According to r2SCAN + SOC, Zr5Co4Zn intermetallic (space group P4/mmm, no. 123) has a magneto-crystalline anisotropy energy density K_MCA of 0.019 MJ/m³ and a magnetic anisotropy energy (MAE) of 0.0050 meV per magnetic atom.
According to r2SCAN + SOC, MnRuRh4 intermetallic (space group P4/mmm, no. 123) has a magneto-crystalline anisotropy energy density K_MCA of 0.44 MJ/m³ and a magnetic anisotropy energy (MAE) of 0.22 meV per magnetic atom.
According to r2SCAN + SOC, Ti7Ga2 intermetallic (space group P-3m1, no. 164) has a magneto-crystalline anisotropy energy density K_MCA of 0.0089 MJ/m³ and a magnetic anisotropy energy (MAE) of 0.0014 meV per magnetic atom.
At the r2SCAN + SOC level, TiMnP (space group Pnma) shows a magneto-crystalline anisotropy energy density K_MCA of 0.033 MJ/m³, a magnetic anisotropy energy (MAE) of 0.0079 meV per magnetic atom, an anisotropy field of 0.13 T, a dimensionless magnetic hardness (κ) of 0.33 and a theoretical (BH)_max of 51 kJ/m³.